With DFT-HSE06, we obtain for niobium incorporated on the zirconium sublattice in ZrO2 (zirconium oxide) (Ccce) (doped at 1 in 8, biaxially strained by +2% in the (110) plane) a calculated widest gap near the Fermi level of 3.016 eV, a calculated gap between filled and empty levels of 1.792 eV, a net spin moment of the cell of 1 μB and a largest spin moment on one atom of 0.781 μB. When undoped ZrO2 (phase not stated) is measured, the band gap is 5.8 eV.

Calculations on ScZnAlO4 (scandium zinc aluminum oxide) (Cm) with DFT-PBEsol yield a density of 4.230 g/cm³, a mean distance to the nearest neighbour of 1.969 Å and a mean distance from Al to its 6 nearest neighbours of 2.069 Å.